DFT results

Crystal	Symmetry	Method	Result
Nb₂MnFe₃	P6₃/mmc, no. 194	r2SCAN	mean net atomic charge of Nb from Bader analysis 0.79 e; mean net atomic charge of Mn from Bader analysis -0.17 e; mean net atomic charge of Fe from Bader analysis -0.47 e
Sc₂Si	P4/nmm, no. 129	r2SCAN	mean net atomic charge of Si from Bader analysis -2.36 e